Calculated properties

The C–vacancy pair in silicon (Si) (charge -2, C1 but nearly Cs symmetry, local vibrational mode: the 2nd highest of 2) was studied in DFT-r2SCAN (remark: the ground state's spin is unsure), where its fraction of the mode's kinetic energy localized on the defect's C atom equals 0.81, its kinetic energy fraction of the mode localized on a Si neighbor at 1.87 Å from the defect C equals 0.12, its fraction of the mode's kinetic energy on a Si atom 1.86 Å from the defect's C atom (larger fraction of 2 such atoms) equals 0.04, its lesser of the fractional contributions to the mode kinetic energy from the 2 Si neighbours 1.86 Å away from the C of the defect equals 0.03 and its angle between ⟨111⟩ and the displacement of the defect C atom equals 20 deg. A complex of a F atom occupying a C lattice site and a C-on-Si antisite defect in 4H-silicon carbide (4H polytype, charge -1, Cs symmetry, local vibrational mode: the only one, mostly of atoms other than the defect's C and F, in a phonon gap) was studied in DFT-r2SCAN, where its squared amplitude of the mode's normalized mass-weighted eigenvector on one C atom 1.62 Å from the defect's C equals 0.25, its fraction of the mode's kinetic energy on one C atom 1.61 Å from the defect C (larger fraction of 2 such atoms) equals 0.11, its E$_{kin}$(atom)/E$_{kin}$(mode) for C at 1.61 Å from the defect C (smaller ratio of 2 such atoms) equals 0.10 and its fraction of the mode's kinetic energy localized on the defect's C atom equals 0.04.